Computed values

Task: estimate the HSE06 (partly with r²SCAN force constants) + T-matrix and Boltzmann transport result for interstitial Fe in zinc-blende GeSi [F-43m] (ordered model, neutral, 2 unpaired electrons, 1e20 defects/cm³) (remark: the same calculation in r2SCAN missed its lab check; leaves out scattering by the defect's spin or reorientation; from a small supercell, whose images affect the defect strongly; the real, disordered material conducts heat much less well).
Answer: lattice thermal conductivity at 200 K 106 W/(m K), lattice thermal conductivity at 400 K 59.6 W/(m K) and lattice thermal conductivity at 600 K 43.2 W/(m K)

Q: What does PBEsol (partly with r²SCAN force constants) + T-matrix and Boltzmann transport give for substitutional molybdenum on the aluminum site (Mo(Al)) in w-AlN (charge +1, 2 unpaired electrons, no free-carrier scattering, 1e20 defects/cm³, averaged over directions) (remark: the same calculation in r2SCAN missed its lab check on dopants that give free carriers; the defect's scattering is probably a little low; leaves out scattering by the defect's spin or reorientation)?
A: The lattice thermal conductivity at 200 K is 164 W/(m K), the lattice thermal conductivity at 400 K is 97.1 W/(m K) and the lattice thermal conductivity at 600 K is 70.4 W/(m K).

Task: estimate the PBEsol (partly with r²SCAN force constants) + T-matrix and Boltzmann transport result for I on C's site in C [Fd-3m] (charge +1, no free-carrier scattering, 1e20 defects/cm³) (remark: the same calculation in r2SCAN missed its lab check on dopants that give free carriers; from a small supercell, whose images affect the defect strongly; the force constants are rough).
Answer: lattice thermal conductivity at 200 K 499 W/(m K), lattice thermal conductivity at 400 K 344 W/(m K) and lattice thermal conductivity at 600 K 322 W/(m K)

Q: What does PBEsol (partly with r²SCAN force constants) + T-matrix and Boltzmann transport give for substitutional chlorine on the arsenic site (Cl(As)) in zinc-blende GaAs [F-43m] (charge +2, no free-carrier scattering, 1e20 defects/cm³) (remark: the same calculation in r2SCAN missed its lab check on dopants that give free carriers; the defect's scattering is probably a little low)?
A: The lattice thermal conductivity at 200 K is 24.4 W/(m K), the lattice thermal conductivity at 400 K is 14.4 W/(m K) and the lattice thermal conductivity at 600 K is 10.2 W/(m K).

Q: What does PBEsol (partly with r²SCAN force constants) + T-matrix and Boltzmann transport give for substitutional barium on the magnesium site (Ba(Mg)) in rock-salt MgO (neutral, 1e20 defects/cm³) (remark: the same calculation in r2SCAN missed its lab check)?
A: The lattice thermal conductivity at 200 K is 45.8 W/(m K), the lattice thermal conductivity at 400 K is 27.0 W/(m K) and the lattice thermal conductivity at 600 K is 18.7 W/(m K).

Task: estimate the PBEsol (partly with r²SCAN force constants) + T-matrix and Boltzmann transport result for V on Ge's site in diamond-cubic Ge [Fd-3m] (charge -1, 2 unpaired electrons, no free-carrier scattering, 1e20 defects/cm³) (remark: the same calculation in r2SCAN missed its lab check on dopants that give free carriers; leaves out scattering by the defect's spin or reorientation; from a small supercell, whose images affect the defect strongly; the host's gap nearly or wholly closes in this functional).
Answer: lattice thermal conductivity at 200 K 42.0 W/(m K), lattice thermal conductivity at 400 K 23.4 W/(m K) and lattice thermal conductivity at 600 K 16.1 W/(m K)

Q: What does r²SCAN + T-matrix and Boltzmann transport give for substitutional germanium on the gallium site (Ge(Ga)) in β-Ga2O3 [C2/m] (tetrahedral Ga site, charge +1, no free-carrier scattering, 1e20 defects/cm³, averaged over directions) (remark: this method missed its lab check on dopants that give free carriers; the defect's scattering is probably a little low)?
A: The lattice thermal conductivity at 200 K is 30.3 W/(m K), the lattice thermal conductivity at 400 K is 13.1 W/(m K) and the lattice thermal conductivity at 600 K is 8.45 W/(m K).

Q: What does HSE06 (partly with r²SCAN force constants) + T-matrix and Boltzmann transport give for substitutional lanthanum on the carbon site (La(C)) in 4H-SiC (4H polytype, hexagonal (h) C site, charge -1, La relaxed off the site, no free-carrier scattering, 1e20 defects/cm³, averaged over directions) (remark: the same calculation in r2SCAN missed its lab check on dopants that give free carriers; the defect's scattering is probably a little low; from a small supercell, whose images affect the defect strongly)?
A: The lattice thermal conductivity at 200 K is 167 W/(m K), the lattice thermal conductivity at 400 K is 94.2 W/(m K) and the lattice thermal conductivity at 600 K is 71.1 W/(m K).